Calculated properties

At the r²SCAN level, Sb on the N site in TiN in Fm-3m, #225 shows a Sb Bader charge of -0.89 e, a local magnetic moment on Sb of 0 Bohr magnetons, a V_rel of 22.3 Å3, a minimum Sb-Ti distance of 2.41 Å and a minimum Sb-N distance of 3.03 Å. At the r²SCAN level, Sb diffusion via vacancies in RuAl in Pm-3m, #221 (initial configuration Sb on Ru site plus V(Ru), ground-state pair has Sb shifted to the Al site) shows a net atomic charge of Sb from Bader analysis, lowest-energy state of 0.11 e, a magnetic moment of Sb in the lowest-energy state of 0 Bohr magnetons, a ground-state relaxation volume of 8.4 Å3, a shortest Sb–Ru interatomic distance in the most stable configuration of 2.56 Å and a shortest Sb–Al interatomic distance in the most stable configuration of 2.85 Å.